Computed values

Within DFT (LDA), VAlCs2Te4 (space group C2) (remark: doubtful: it includes the strain energy of another functional's geometry) is found to have a mixing energy relative to CsVTe2 and CsAlTe2 in the C2/c structure of 48.12 meV atom⁻¹.